Simulation summary

Mo1 S2, freestanding sheet by RPBE → VBM depth below vacuum 5.85 eV
Ge1 Se1, freestanding sheet, uniaxial strain εyy = +1.6%, y in-plane and ⊥ shortest lattice vector by HSE06@PBE (remark: doubtful) → VBM depth below vacuum 6.49 eV
Bi2 Mn1 Te4, freestanding sheet by hybrid DFT (HSE06) (remark: doubtful: the step to a band edge, which was taken from another method's bands, may not hold here) → VBM depth below vacuum 5.24 eV
Ge2SeTe, sheet, +3% biaxial strain in its plane by rev-vdW-DF2 → VBM depth below vacuum 4.86 eV
O1 Sn1, freestanding sheet, uniaxial strain εxx = +3%, x ∥ shortest lattice vector by HSE06@PBE → VBM depth below vacuum 6.08 eV
Al1 I3, freestanding sheet, biaxial in-plane strain ε = +3% by DFT (r2SCAN) → VBM depth below vacuum 6.68 eV
Mo1 S4 Zr1, freestanding sheet by DFT (r2SCAN) → VBM depth below vacuum 6.31 eV
Bi1 Cl4 Li1, freestanding sheet by RPBE+D3 → VBM depth below vacuum 7.50 eV
Hf4 Se10 Zr1, freestanding sheet, biaxial in-plane strain ε = +1.2% by DFT (PBEsol) → VBM depth below vacuum 5.59 eV
O1 Pb1, freestanding sheet, uniaxial strain εyy = +1.5%, y in-plane and ⊥ shortest lattice vector by HSE06@PBE → VBM depth below vacuum 5.39 eV
WMo3SSe7, sheet, -1% biaxial strain in its plane by LAK (remark: doubtful) → VBM depth below vacuum 5.58 eV
Cl2 Zr1, freestanding sheet by DFT (LDA) → VBM depth below vacuum 4.67 eV